DFT results

rutile SnO2 (P42/mnm), Au on Sn's site, charge -1, spin 1, about D2h symmetry, nucleus: Sn with 6 O at 2.02 to 2.08 Å, 3.73 Å from the atom with the most spin, mean of 4 alike; DD-PBE0 on HSE06 geometries (remark: the ground state is unsure); site spin magnetisation (Voronoi-cell integration): 0.003 electrons
gallium arsenide GaAs, vacancy-tin pair (V_Ga–Sn_Ga), μ_tot(q = -1) = 1 μB, μ_tot(q = -2) = 0 μB; DFT (r2SCAN) (remark: depends on the cell's size; such energies were too low in their lab check); photon energy of vertical emission on electron capture at charge -1, if radiative: 0.47 eV; vertical optical ionization energy, electron to the conduction band, initial charge state -2: 0.66 eV; vertical photoluminescence energy for hole capture at charge -2: 0.30 eV; vertical optical transition energy for hole ionization at q = -1: 0.49 eV
cubic BN, vacancy-oxygen pair (V_B–O_N), charge +1, spin 3/2, about C3v symmetry, nucleus: N with 3 B at 1.53 Å, with the most spin, mean of 3 alike; hybrid DFT (HSE06) (remark: a state with opposed spins is lower; not HSE06's ground state); a_iso(¹⁴N): 13.8 MHz; axial part b of the ¹⁴N hyperfine interaction (A∥ = a_iso + 2b): 13.1 MHz; CQ(¹⁴N): 3.49 MHz; electric field gradient asymmetry parameter: 0.00; site spin magnetisation (Voronoi-cell integration): 0.760 electrons; local s-channel spin population (PAW-sphere projection): 0.024 electrons
unsupported 8-cation-layer (011) slab cleaved from ferroelectric o-Hf₀.₅Zr₀.₅O₂ (Pca21), +1.5% in-plane biaxial strain, no adsorbates, polar axis along [001], Hf and Zr on alternating planes; r2SCAN+rVV10 (remark: not checked against measurements; it may have no barrier to the lower form; only metastable); interlayer spacing between cation layers 1 and 2 (numbered from the positively polarized surface): 1.726 angstrom; interlayer spacing between cation layers 2 and 3 (numbered from the positively polarized surface): 1.734 angstrom; interlayer spacing between cation layers 3 and 4 (numbered from the positively polarized surface): 1.761 angstrom; interlayer spacing between cation layers 4 and 5 (numbered from the positively polarized surface): 1.842 angstrom; interlayer spacing between cation layers 5 and 6 (numbered from the positively polarized surface): 1.676 angstrom; interlayer spacing between cation layers 6 and 7 (numbered from the positively polarized surface): 1.965 angstrom
Ga-Zn-O in the amorphous phase (Ga:Zn at. ratio 1:5), O atom (bonded to 4 Zn; 3.40 Å from the defect) at an O vacancy holding one H (charge -1; as H on metal; the missing O was bonded to 4 Zn; nearest metals Zn at 1.6 Å, Zn at 1.7 Å, Zn at 1.7 Å, Zn at 2.2 Å and Zn at 3.5 Å); DFT (r2SCAN) (remark: not checked against measurements; a learned potential made the glass; metals trap two of the electrons, and in HSE06 such forms are almost never as stable as charge +1; without the cell's charged background, about 0.2 eV higher per unit of positive charge; with the core hole its sign may differ); O 1s binding energy shift without final-state effects, relative to the O average in the defect-free film: -0.20 eV; initial-state chemical shift of the O 1s XPS binding energy from the same atom's defect-free value: -0.20 eV
clean Ru(0001), ordered monolayer of the carboxylic acid C8H8O2 (R-COOH → RCOO* + ½ H2, R = benzyl), grafting density 4.54 molecules/nm², 2 per simulation cell; rev-vdW-DF2 (remark: this kind of calculation missed its lab check; such changes were mostly too negative); coating-induced work function change: -1.39 eV
Ga-Zn-O in the amorphous phase (Ga:Zn at. ratio 1:1), Ga atom (bonded to 4 O; 3.95 Å from the defect) at interstitial H (charge -1; as H on metal; nearest metals Zn at 1.7 Å, Zn at 1.7 Å, Ga at 2.6 Å, Ga at 3.0 Å and Zn at 3.4 Å); DFT (r2SCAN) (remark: not checked against measurements; a learned potential made the glass; the structure isn't a minimum in HSE06; usually not the lowest form at this charge; without the cell's charged background, about 0.2 eV higher per unit of positive charge; with the core hole its sign may differ); Ga 1s binding energy shift without final-state effects, relative to the Ga average in the defect-free film: -0.34 eV; initial-state chemical shift of the Ga 1s XPS binding energy from the same atom's defect-free value: 0.06 eV
the sublimation 1/2 Ga2(C5H12N3)2(NMe2)4(s) → GaC9H24N5(g) (C5H12N3 has SMILES CN(C)C(=[N-])N(C)C), molecular crystal, space group P-1, 2 formula units per primitive cell, hypothetical packing copied from the Al analogue, an ordered model of a disordered crystal; PBE0-D4//rev-vdW-DF2 (remark: the same calculation in rev-vdW-DF2 missed its lab check on differences between like compounds); electronic energy change on sublimation (no vibrational terms): 176.7 kJ/mol; ΔH_subl at 298 K (est., static energy less 2RT): 171.8 kJ/mol
zinc oxide ZnO, silicon-silver pair (Si_Zn–Ag_Zn), q = +1, point group C1; RPBE at r2SCAN's lattice; average Si–O bond length over 4 bonds to the defect Si: 1.661 angstrom
Sb₂Te₃ (R-3m, rhombohedral), tetradymite structure, tensile strain along [10-10], remaining stress components zero; rev-vdW-DF2; Cauchy stress at 1% tensile strain: 0.51 GPa; Cauchy stress at 2.5% tensile strain: 1.23 GPa; Cauchy stress at 5% tensile strain: 2.35 GPa
aqueous Cd(OH)(H₂O)₂-TeH + H₃PO₄ reaction (Cd–Te cleavage, CdTe cluster model), 3 additional explicit waters, etchant concentration 1 mol/L, via initial coordination of the entering group to the metal; PBE0-D3(BJ)/SMD//B3LYP-D4 (remark: this method missed its lab check; a structure keeps a stray imaginary mode; includes the metal's uptake of water; the metal may hold too few waters); relative Gibbs energy of the pre-reactive complex (25 °C, separated reactants as zero): -50.3 kJ/mol; activation free energy from the separated reactants to the first transition state (Cd–O bond formation) at 25 °C: -37.8 kJ/mol; ΔG(INT) relative to isolated reactants (bond unbroken, new metal-bound group other than H₂O, T = 25 °C): -65.3 kJ/mol; Gibbs energy of the second transition state relative to the separated reactants, Cd–O forms and Cd–Te breaks, 25 °C: 4.1 kJ/mol; G_rel of the product complex (25 °C, reference: infinitely separated reactants): -2.3 kJ/mol
monoclinic HfO₂, tantalum-tin pair (Ta_Hf–Sn_Hf), M_tot = 0 μ_B at q = +1, M_tot = 1 μ_B at q = 0, metastable state at q = 0; HISS (remark: one charge is never the lowest (negative U); such values missed their lab check); photon energy of vertical emission on electron capture at charge +1, if radiative: 0.45 eV; vertical optical ionization energy, electron to the conduction band, initial charge state 0: 2.43 eV
lattice diffusion of Sn in Ir; RPBE (remark: the same calculation in r2SCAN missed its lab check); activation enthalpy of diffusion, including any defect formation enthalpy: 3.62 eV
O-site Cl dopant in low-density a-InGaZnO₄ (4.75 g/cc), site-averaged value; HISS (remark: a learned potential made the glass; not checked against measurements; the sites that gave a value needn't be typical); Fermi level, counted upwards from the conduction band minimum, at which the ion takes two electrons and parts into a neutral O vacancy and a distant ion (charge +1): -0.22 eV
clean (10-10)-oriented AlN surface, N atom (in C8H24N4Ta; bonded to 2 C and Ta, and to Al of the surface; one of 2 alike) of reacted Ta(NMe2)5 (split into C8H24N4Ta (on Al and N) and C2H6N (on Al)), adsorbed at an areal density of 0.59/nm²; HSE06 ΔSCF on r2SCAN+rVV10 geometries (remark: its lab check passed, but had no case like this; other products may be lower); N 1s BE (vs. E_vac of the adsorbate-free surface, one-point calibration to experiment): 404.25 eV; N 1s binding energy shift relative to the substrate peak: 3.13 eV
gas-phase reaction TaH₂Br₃ + H₂ → TaH₃Br₂ + HBr; r2SCAN-D4//ωB97X-D3(BJ) (remark: the same calculation in ωB97M-V missed its lab check on activation energies; the saddle lies below the separated products); enthalpy of activation at 298 K (singlet pathway, from separated reactants): 143.1 kJ/mol